crystal & symmetry & case & theory & remark & result \\
\hline
cluster of 6 Ni atoms on a single layer of 1T-HfS₂ & - & lowest total energy among the structures sampled, no cluster-surface reaction & DFT-PBEsol & the same calculation in r2SCAN+rVV10 missed its lab check; a larger cell may hold a lower, longer shape; rests on an intact structure that is metastable against reacting with the surface; the flat form isn't level & island binding energy per atom with respect to well-separated adatoms (> 0 if bound) -0.48 eV; detachment energy of one atom to an isolated adatom -0.81 eV; E_f/atom, referenced to the bulk metal 0.69 eV; mean adsorption energy per atom relative to free atoms (positive = exothermic) 4.77 eV; fragmentation energy into adsorbed clusters of 4 and 2 atoms -0.36 eV; fragmentation energy into adsorbed clusters of 3 and 3 atoms -0.68 eV \\
fluorine–yttrium neutral-atom pair in isolation & - & lowest-energy state found, zero impact parameter, as a function of c.m. collision energy & scalar-relativistic MP2 & not checked against measurements & internuclear separation at closest approach for E = 1000 eV 0.4468 angstrom; internuclear separation at closest approach for E = 3000 eV 0.2918 angstrom \\
Si(111) capped by a monolayer of H, one on each topmost Si & - & etch step (*Si)2SiF2 + HF(g) → (*Si)SiF3 + *SiH (HF breaking the Si-Si back bond; once the site has reacted with 1 HF), 1.15 nm² supercell & r2SCAN+rVV10 & not checked against measurements & adsorption energy of the unreacted molecule (negative = exothermic) -0.28 eV; energy change from the separated reactants to the product -1.24 eV \\
ZnO (space group P6_3mc) doped with 8.8×10²⁰ cm⁻³ of F replacing 2.08% of the O atoms & - & periodic dopants in charge state q = 0, undoped lattice parameters from r2SCAN, w/o SOC & HSE06 on r2SCAN geometries & this method missed its lab check & E_F − E_VBM 3.415 eV; doping-induced increase in optical bandgap 1.025 eV; electron conductivity effective mass 0.415 m_0; plasma energy E_p without background dielectric screening 1.71 eV \\
an isolated pair of neutral Y and Hg atoms & - & lowest electronic state found, spin-unrestricted & scalar-relativistic CCSD(T) & unlike r2SCAN's & net number of unpaired spins at a separation of 0.4 Å 1; net number of unpaired spins at a separation of 2.4 Å 1 \\
gas-phase dissociative ionization e⁻ + MnMe(CO)3 → Mn(CO)3⁺ + CH3 + 2 e⁻ & - & - & PBE0-D3(BJ)//ωB97X-D3(BJ) & not checked against measurements; a ground state's spin is unsure & thermochemical threshold at 0 K 8.54 eV \\
RuCl2(CO) adsorbed on Ru(0001) & - & - & rev-vdW-DF2 & some starts fell apart, so it may be short-lived & q_ads (Bader) -1.00 e; Δφ on adsorption at 1.02 nm² per adsorbate -0.05 eV; harmonic ν_max of the adsorbate 1423 cm-1 \\
Be-doped GaAs (F-43m, 6.9×10²⁰ cm⁻³, 3.12% of Ga sites substituted) & - & periodic dopants in charge state q = 0, undoped lattice parameters from r2SCAN, w/o SOC & TASK on r2SCAN geometries & not checked against measurements & distance of E_F below the VB edge (undoped host, equal number of holes, jellium countercharge) 0.235 eV \\
the reaction OH* → H* + O* on Ir(111) precovered with 9.7 O per nm² & - & 1.03 nm² cell & optB88-vdW//rev-vdW-DF2 & not checked against measurements; the layer rearranges into a higher form than its reference, and a lower one may exist; the search may have missed a lower arrangement of the layer & reaction energy E_rxn, non-interacting separate adsorbates 0.93 eV \\
gas-phase dissociative electron attachment e⁻ + GeMe3(NC4H8) → GeMe2(NC4H8) + CH3⁻ & - & ligand: pyrrolidino & B2GP-PLYP-D3(BJ)//ωB97X-D3(BJ) & not checked against measurements & thermochemical threshold at 0 K 3.31 eV \\
3C-GaP & - & V(Ga) center, charge 0, spin 3/2, about Td symmetry, nucleus: P with 3 Ga at 2.36 Å, with the most spin, mean of 4 alike & r2SCAN on HSE06 geometries & the isotropic part lacks core polarization & isotropic hfcc a(³¹P) 174 MHz; dipolar ³¹P hyperfine coupling T (A∥ = A_iso + 2T) 54.0 MHz \\
amorphous In-Ga-Zn-O (In:Ga:Zn = 1:3:6) & - & O atom (bonded to 1 In, 1 Ga and 1 Zn; 2.97 Å from the defect) at an O vacancy holding two H (charge 0; as two H on metals; the missing O was bonded to 1 In, 1 Ga and 2 Zn; nearest metals Ga at 1.8 Å, Zn at 1.8 Å, Zn at 2.5 Å, In at 2.9 Å and Zn at 3.5 Å) & DFT-r2SCAN & not checked against measurements; a learned potential made the glass; includes a lasting rearrangement of the glass; with the core hole its sign may differ & initial-state contribution to the O 1s binding energy shift from the average over O atoms in the defect-free film 0.05 eV; initial-state oxygen 1s core-electron binding energy minus that of the same atom without the defect 0.07 eV \\
replacement of H₂O in [GaCl₃(H₂O)] by Cl⁻ to form [GaCl₄]⁻ in aqueous solution & - & - & DLPNO-CCSD(T)/CBS//B3LYP-D4 plus ωB97M-V/SMD solvation with no outer waters & the same calculation in ωB97M-V/SMD missed its lab check; the method's mean absolute error on like measurements is 9.5 log units & log10 K_assoc at T = 25 °C 13.4 \\
amorphous Si3N4 with 4.3 NH2 and 4.3 NH per nm² & - & tetrakis(tert-butoxo)hafnium adsorbed on a full inhibitor layer of acetylacetone (enol) (bound by Hacac + NH2* → C5H7O2* + NH3; 3.4 per nm²), less one molecule per cell,, 1.16 nm² cell, gas at 10 Pa & transition-state theory on rev-vdW-DF2//r2SCAN+rVV10 & not checked against measurements; crowded by its periodic images; one patch of a glass that a learned potential made; the slab has a lower form; with estimated vibrations & log10(equilibrium coverage) of the molecularly adsorbed species at 250 °C, as a fraction of sites and with reactions neglected -8.4 \\
In-Ga-O in the amorphous phase (In:Ga at. ratio 1:5) & - & O atom (bonded to 2 In and 2 Ga; 2.78 Å from the defect) at an O vacancy (charge +2; the missing O was bonded to 1 In and 2 Ga; nearest metals Ga at 2.0 Å, In at 2.4 Å, Ga at 2.5 Å, Ga at 3.4 Å and Ga at 3.7 Å) & LAK on r2SCAN geometries & such values missed their lab check; a learned potential made the glass; the structure isn't a minimum in HSE06; includes a lasting rearrangement of the glass & electric quadrupole coupling constant C_Q of the O-17 nucleus -2.99 MHz \\
an O vacancy in amorphous In-Ga-Zn oxide (In:Ga:Zn = 1:3:2) & - & 168-atom sample no. 5, Fermi level at the conduction band minimum, against ½O2 & HISS & a learned potential made the glass; not checked against measurements & formation energy of the most stable site plus percolation barrier for migration, charge +2 5.46 eV \\
polar orthorhombic (Pca21) Hf0.5Zr0.5O2 with Ba on 3.12% of the cation sites and compensating vacancies on 1.56% of the O sites & - & (001) film at +3% biaxial strain, one quasi-random Zr16Hf15BaO63 cell & DFT (LDA) & not checked against measurements & a-axis lattice parameter 5.374 angstrom; b lattice parameter 5.149 angstrom; unit-cell edge c 4.948 angstrom \\
IrAl & Pm3̄m, #221 & P bound to the Ir vacancy, P coordinated by 8 Al and 6 Ir, vacancy formation energy included, P from PH₃ releasing H₂, removed Ir referenced to elemental Ir & DFT-r2SCAN & not checked against measurements; the real crystal is probably full of vacancies, unlike this ideal one & energy of solution ΔE_sol (ZPE not included) 3.76 eV; heat of solution with zero-point correction 3.55 eV \\
the reaction CH2OH* → HCHO* + H* on Pt(111) & - & - & harmonic transition-state theory on r2SCAN+rVV10//rev-vdW-DF2 & the same calculation in rev-vdW-DF2 missed its lab check on barriers & log10 of the forward rate coefficient in s⁻¹ at 200 °C 5.7; log10 of the forward rate coefficient in s⁻¹ at 300 °C 6.7; log10 of the forward rate coefficient in s⁻¹ at 400 °C 7.5; log10 of the backward rate constant in site⁻¹ s⁻¹ at 300 °C and unit coverages 8.1 \\
the gas-phase reaction Nb(NtBu)(OtBu)3 → Nb(NtBu)(OtBu)2 + OtBu & - & - & ωB97M-V//PBE0-D3(BJ) & not checked against measurements & reaction enthalpy for bond cleavage at 298 K 455.2 kJ mol⁻¹; reaction Gibbs free energy at 298 K and 1 bar 388 kJ mol⁻¹; reaction Gibbs free energy at 500 K and 1 bar 340 kJ mol⁻¹; reaction Gibbs free energy at 700 K and 1 bar 293 kJ mol⁻¹ \\
clean TiN(100) & - & reaction [C2H3O2]* + Zr(NMe2)4 → NMe2* + [C2H3O2]Zr(NMe2)3* (Zr(NMe2)4 = tetrakis(dimethylamido)zirconium) at a full inhibitor layer of acetic acid (bound by AcOH → C2H3O2* + ½ H2; 5.6 per nm²), surface cell area 1.78 nm² & r2SCAN+rVV10 & not checked against measurements & reaction energy to the adsorbed products, relative to the separated reactants 0.32 eV \\
amorphous In-Ga-Zn oxide (In:Ga:Zn = 5:1:6) & - & Zn atom (bonded to 4 O; 3.22 Å from the defect) at interstitial H (charge -1; as a hydroxyl; nearest metals Zn at 2.4 Å, Ga at 2.5 Å, Zn at 2.6 Å, In at 2.8 Å and In at 3.0 Å) & DFT-r2SCAN & such values missed their lab check; a learned potential made the glass; it may ionize in a larger cell; metals trap two of the electrons, and in HSE06 such forms are almost never as stable as charge +1 & ⁶⁷Zn C_Q 28.6 MHz; asymmetry η_Q of the quadrupole coupling tensor 0.43 \\
CaNi₄Sn₂ & I4/mcm, #140 & DFT-r2SCAN optimised crystal structure & DFT-PBEsol & - & ballistic conductance per unit area across the (001) plane 0.591 ×10¹⁵ S/m²; ballistic conductance per unit area across the (100) plane 0.389 ×10¹⁵ S/m²; ballistic conductance per unit area across the (110) plane 0.378 ×10¹⁵ S/m²; ballistic conductance per unit area across the (101) plane 0.530 ×10¹⁵ S/m²; ballistic conductance per unit area across the (111) plane 0.482 ×10¹⁵ S/m² \\
gaseous Sc(Me-amd)3 & - & Me-amd: N,N'-dimethylacetamidinate & PBE0-D3(BJ) & - & total dipole moment 0.03 D; energy of the highest occupied molecular orbital (HOMO) -5.36 eV; calculated ΔE_HOMO-LUMO 5.06 eV; zero-point energy, E_ZPE 1028.9 kJ mol⁻¹; standard entropy S° at 298 K 758 J/(mol K) \\
Mo(110) surface with a 1/2 ML (2×1) oxygen overlayer in threefold sites & - & N atom (bonded to 3 C, and to Mo of the surface) of intact adsorbed NMe3, surface coverage 0.89 nm⁻² & r2SCAN on r2SCAN+rVV10 geometries & - & net Bader charge of the nitrogen atom in the ground state -1.10 e; final-state Bader charge of N, including the core-hole charge -1.12 e; adsorbate Bader electron gain in the core-hole state (overstates charge transfer) 0.30 \\
Al & Fm3̄m, #225 & Al vacancy pair & PBEsol + transition-state theory with r2SCAN vibrations & the same calculation in r2SCAN missed its lab check on diffusion in compounds, but not in pure metals & base-10 logarithm of the defect diffusivity in cm²/s at 300 °C -5.6 \\
a shorted capacitor of tetragonal (P4mm) BaTiO3 (001) between Fe(001) electrodes & - & 17 cation planes thick, ending in TiO2, bcc Fe strained to fit the film, abrupt single-domain model & HSE06 band edges on the r2SCAN+rVV10 line-up & this method missed its lab check; carriers spilled into the film in r2SCAN+rVV10, so barriers and fields reflect a pinned band edge, not the interface & electron barrier height for polarization directed away from the interface 0.46 eV; Φ_n (P pointing toward the interface) 0.20 eV; p-type Schottky barrier with polarisation pointing away from the interface 2.87 eV; p-type SBH (polarization into the interface) 3.12 eV \\
zinc-blende CdTe & F4̄3m, #216 & Au(Cd) center, Δμ_i = 0 for all elements, relative to the elemental phases & r2SCAN+rVV10 with HSE06 band edges & not checked against measurements & formation energy for E_F in the middle of the band gap 1.65 eV; energetically most favorable charge state, Fermi level halfway between VBM and CBM -1 e \\
Cl–H bond scission in adsorbed HCl on Rh(111) with a Cl precoverage of 4.0 × 10^14 cm⁻² & - & supercell area of 1.01 nm² & r2SCAN+rVV10//rev-vdW-DF2 & not checked against measurements; an adsorbed state may be short-lived; the slab's lower magnetic state isn't used & reaction energy E_rxn, non-interacting separate adsorbates -1.13 eV \\
Si₀.₅Ge₀.₅(100)-2×1 with 1 ML of H (one on every dimer atom) & - & C atom (in C3H9Si; bonded to 3 H and Si; one of 3 alike) of the adsorbed product of the step Si-H* + SiMe3(NMe2) → Si-SiMe3* + HNMe2, surface coverage 0.82 nm⁻² & PBEsol ΔSCF on r2SCAN+rVV10 geometries & not checked against measurements; one random arrangement of the alloy; the product may have lower forms & C 1s core-level shift (CLS) from the C site with 3 H and one Si as nearest neighbors in an isolated DMATMS molecule -1.01 eV \\
InAl7N8 & Cm & interstitial Ar, an ordered alloy, in the growth that favours it most, with chemical potentials relative to the elements of 0 eV for Ar & r2SCAN with HSE06 band edges & a lower state may be missing; not converged with the cell's size; not checked against measurements & energy of formation for net charge -1 with the electron chemical potential at the VBM 14.45 eV \\
gas-phase dissociative electron attachment e⁻ + PtHMe3 → PtHMe2⁻ + CH3 & - & - & ωB97M-V//ωB97X-D3(BJ) & not checked against measurements & thermochemical threshold at 0 K -0.28 eV \\